Formula & Case & Method & r(Si–Si_leaving) [angstrom] & Unsigned wavenumber of the imaginary mode [1/cm] \\
\hline
second transition state in the aqueous cleavage of the Si-Si bond of SiH2F-SiH3 (a cluster model of silicon) by HF & 3 further explicit waters, etchant at 1 mol/L, associative path; at this point: Si-Si breaks and H transfer & B3LYP-D4/C-PCM & 2.971 & 123 \\